DFT results

compound	case	theory	remark	result
amorphous InGaZnO4	In atom (neighbours O at 2.00, 2.01, 2.03 and 2.09 Å; nearest metal Zn at 3.04 Å; 1.96 Å from the defect) at an O vacancy (charge +2; the missing O was bonded to 2 In and 1 Zn; nearest metals In at 2.0 Å, In at 2.1 Å, Zn at 2.8 Å, Zn at 3.5 Å and Ga at 3.6 Å)	r²SCAN	such values missed their lab check, which had only other elements; a learned potential made the glass; includes a lasting rearrangement of the glass	quadrupole coupling C_Q of ¹¹⁵In -319 MHz; field-gradient asymmetry η 0.34
amorphous InGaO_x (In/Ga = 1/1)	In atom (bonded to 5 O at 2.03 to 2.41 Å), defect-free, quenched sample 3	HSE06 on r2SCAN geometries	such values missed their lab check, which had only other elements; a learned potential made the glass	quadrupole coupling C_Q of ¹¹⁵In -330 MHz
amorphous In-Ga-Zn oxide (In:Ga:Zn = 4:1:1)	In atom (bonded to 6 O; to 5 O without the defect; 3.50 Å from the defect) at an O vacancy holding one H (charge +1; as H on metal; the missing O was bonded to 4 In; nearest metals In at 2.0 Å, In at 2.1 Å, In at 2.2 Å, In at 2.8 Å and In at 3.7 Å)	HSE06 on r2SCAN geometries	such values missed their lab check, which had only other elements; a learned potential made the glass	quadrupole coupling C_Q of ¹¹⁵In -221 MHz
amorphous multicomponent oxide with In, Ga and Zn cations in a mole ratio of 2:1:2	In atom (bonded to 5 O at 2.08 to 2.28 Å), defect-free, quenched sample 2	r2SCAN with semicore states	such values missed their lab check, which had only other elements; a learned potential made the glass	quadrupole coupling C_Q of ¹¹⁵In 249 MHz
amorphous multicomponent oxide with In, Ga and Zn cations in a mole ratio of 2:2:1	In atom (bonded to 6 O at 2.05 to 2.47 Å), defect-free, quenched sample 8	r²SCAN	such values missed their lab check, which had only other elements; a learned potential made the glass; the sign means little, as η is near 1	quadrupole coupling C_Q of ¹¹⁵In 217 MHz; field-gradient asymmetry η 0.90
amorphous multicomponent oxide with In, Ga and Zn cations in a mole ratio of 2:1:1	In atom (bonded to 6 O at 2.07 to 2.40 Å), defect-free, quenched sample 1	HSE06 on r2SCAN geometries	such values missed their lab check, which had only other elements; a learned potential made the glass	quadrupole coupling C_Q of ¹¹⁵In 276 MHz
amorphous multicomponent oxide with In, Ga and Zn cations in a mole ratio of 1:1:2	In atom (bonded to 6 O; 3.92 Å from the defect) at an O vacancy holding one H (charge -1; as H on metal; the missing O was bonded to 3 In and 1 Zn; nearest metals Zn at 1.9 Å, In at 2.2 Å, In at 2.6 Å, In at 3.1 Å and Zn at 3.7 Å)	LAK on r2SCAN geometries	such values missed their lab check, which had only other elements; a learned potential made the glass; metals trap two of the electrons, and in HSE06 such forms are almost never as stable as charge +1; includes a lasting rearrangement of the glass	quadrupole coupling C_Q of ¹¹⁵In 164 MHz
amorphous InZnO_x (In/Zn = 5/1)	In atom (bonded to 5 O; to 6 O without the defect; 2.70 Å from the defect) at an O vacancy (charge +2; the missing O was bonded to 3 In and 1 Zn; nearest metals Zn at 2.5 Å, In at 2.6 Å, In at 2.7 Å, In at 2.7 Å and In at 3.0 Å)	r²SCAN	such values missed their lab check, which had only other elements; a learned potential made the glass	quadrupole coupling C_Q of ¹¹⁵In -207 MHz; field-gradient asymmetry η 0.78
amorphous form of In₂O₃	In atom (bonded to 5 O; 3.42 Å from the defect) at an O vacancy (charge +2; the missing O was bonded to 3 In; nearest metals In at 2.2 Å, In at 2.6 Å, In at 2.7 Å, In at 3.4 Å and In at 3.7 Å)	LAK on r2SCAN geometries	such values missed their lab check, which had only other elements; a learned potential made the glass; includes a lasting rearrangement of the glass	quadrupole coupling C_Q of ¹¹⁵In -299 MHz
amorphous In-Ga-Zn oxide (In:Ga:Zn = 5:1:6)	In atom (bonded to 6 O at 2.03 to 2.47 Å), defect-free, quenched sample 4	HSE06 on r2SCAN geometries	such values missed their lab check, which had only other elements; a learned potential made the glass	quadrupole coupling C_Q of ¹¹⁵In -349 MHz